First-principles data

DFT-PBEsol predicts that a periodically ordered alloy containing 1 B_N per 8 N lattice sites in TiN [Fm-3m] (neutral Ti8N7B cell of symmetry Fm-3m, in tension along [100], other stresses relaxed) (remark: not checked against measurements; earlier instabilities weren't tested; the pure host has one before its peak; too small to tell from the k-mesh's error) has a change in ideal tensile strength relative to the pure host of -1.3 %.

DFT-PBEsol predicts that a periodically ordered alloy containing 1 Hf_W per 16 W lattice sites in W [Im-3m] (charge-neutral W15Hf cell with Pm-3m symmetry, uniaxial tensile loading along [100], all other stress components relaxed to zero) (remark: not checked against measurements; earlier instabilities weren't tested; too small to tell from the k-mesh's error) has a change in ideal tensile strength relative to the pure host of -1.7 %.